Calculated properties

crystal, symmetry, case, method, remark, surface energy σ [J/m2]
Ti₈C₂N (001), "C2/m, No. 12", 4.5 Å film, PBEsol, -, 2.05
FeCoNi (110), "P4/mmm, No. 123", 6.9 Å film, r2SCAN, -, 2.42
Fe₇Pt₆ (10-11), "R-3m, No. 166", 12.2 Å film, BEEF-vdW, doubtful: it includes the strain energy of another functional's geometry, 1.81
AgInHfS₃ (110), "Cmcm, No. 63", 10.5 Å film, MACE-MPA-0 (machine-learned potential), -, 0.42
Pt4Pd4Bi, I4/mmm, "(110) surface, 12.0 Å film", r2SCAN, -, 1.92
CuBiO3, P21/c, "(001) surface, 8.4 Å film", HSE06, -, 0.26
Ta2Mn3Si, P63/mmc, "(10-10) surface, 4.2 Å film", PBEsol, -, 3.53
Mn₈Co (100), "I4/mmm, No. 139", 11.0 Å film, MEAM (force field), -, 1.58
RaSrCdSb₂ (010), "Cmc2₁, No. 36", 9.4 Å film, LAK, doubtful: it includes the strain energy of another functional's geometry, 0.51
Mg₂Sc₂Pt₃ (10-11), "R-3m, No. 166", 11.6 Å film, LDA, doubtful: it includes the strain energy of another functional's geometry, 1.78
BaPtAl₂ (11-20), "R3m, No. 160", 6.5 Å film, SevenNet-0 (machine-learned potential), -, 0.68
IrRh₂Ni₂Al₅ (11-20), "R3m, No. 160", 8.3 Å film, PET-OMat-S (machine-learned potential), -, 1.57
MoGaO₃ (001), "C2/c, No. 15", 7.8 Å film, LDA, not the ground state; doubtful: it includes the strain energy of another functional's geometry, 0.64
Sc₃SeS₂ (001), "Immm, No. 71", 16.7 Å film, MS-B86bl, doubtful: it includes the strain energy of another functional's geometry, 1.08
NiBiTe, P3m1, "(11-20) surface, 16.0 Å film", r2SCAN+rVV10, doubtful: it includes the strain energy of another functional's geometry, 0.84
LaRh₂Zn₅ (010), "Immm, No. 71", 3.7 Å film, HSE06, doubtful: it includes the strain energy of another functional's geometry, 1.00